We ran r²SCAN on a neutral native Zn interstitial in triclinic Ba₃Pt₄Zn₇ (space group P1̄) (28-atom cell, from the pure elements) and found that its formation enthalpy is 0.5 eV. We ran r²SCAN on a neutral Rb vacancy in monoclinic RbKSe₅ (space group Cm) (28-atom cell, from the pure elements) and found that its formation enthalpy is 3.1 eV. We ran AM05 on a neutral Hg vacancy (site 3 of 3) in trigonal Cd₃Hg₃S₄Te₂ (space group P3m1) (48-atom cell, from the pure elements) (remark: doubtful: it includes the strain energy of another functional's geometry) and found that its formation enthalpy is 1.0 eV. When a neutral Se vacancy (site 3 of 3) in orthorhombic Pb₃SnSSe₃ (space group Pmm2) (32-atom cell, from the pure elements) is calculated with MS2 (remark: doubtful: it includes the strain energy of another functional's geometry), the formation enthalpy is 2.2 eV. We ran r²SCAN+SOC on a neutral native Sc interstitial in cubic Sc₆Sn₂N (space group Fm3̄m) (36-atom cell, from the pure elements) (remark: doubtful: it includes the strain energy of another functional's geometry) and found that its formation enthalpy is 4.3 eV. We ran r²SCAN+rVV10 on a neutral Br-on-I antisite defect in monoclinic Mn₂Cl₂BrI (space group Cm) (24-atom cell, from the pure elements) and found that its formation enthalpy is -0.7 eV. We ran GGA-PBEsol on a neutral Ga-on-As antisite defect in orthorhombic In₃GaP₃As (space group Amm2) (32-atom cell, from the pure elements) and found that its formation enthalpy is 1.9 eV. We ran mBEEF on a neutral Ta vacancy in tetragonal Ta₂RuPt (space group I4/mmm) (32-atom cell, from the pure elements) (remark: doubtful: it includes the strain energy of another functional's geometry) and found that its formation enthalpy is 2.8 eV. When a neutral N vacancy in triclinic Ba₂AuN₂ (space group P1̄) (30-atom cell, from the pure elements) is calculated with r²SCAN, the formation enthalpy is 0.9 eV. When a neutral Se vacancy (site 2 of 2) in monoclinic Sc₆SiAs₂Se₃ (space group C2/m) (36-atom cell, from the pure elements) is calculated with r²SCAN, the formation enthalpy is 4.4 eV. When a neutral Ga-on-In antisite in InGaPSb (space group I212121) (32-atom cell, from the pure elements) is calculated with GGA-PBEsol, the formation enthalpy is -0.2 eV. When a neutral Si vacancy (3-fold site) in monoclinic Sc₃Cu₄Si₄ (space group C2/m) (33-atom cell, from the pure elements) is calculated with PET-OMat-S (machine-learned potential), the formation enthalpy is 2.5 eV.